Calculations on a two-dimensional structure of monoclinic ordered W0.6Mo0.4SSe in Cm, no. 8 (2 layers) with r²SCAN+D3(BJ) yield a harmonic average of the effective mass of holes over crystal directions of 1.131 m_e. With r²SCAN+SOC, we obtain for monoclinic CdSbP in C2, no. 5 (remark: doubtful) a harmonic average of the effective mass of holes over crystal directions of 0.203 m_e. With hybrid DFT (HSE06), we obtain for LaLuTa2N4O2 in Fmm2 a harmonic average of the effective mass of holes over crystal directions of 0.512 m_e and a median optical excitation energy of 6.497 eV. Calculations on rhombohedral Cu3VSe3S in R3m, no. 160 with DFT (r2SCAN) yield a harmonic average of the effective mass of holes over crystal directions of 0.599 m_e and a ΔH_mix relative to Cu3VSe4 (P-43m) and Cu3VS4 (P-43m) of -1.62 meV per atom.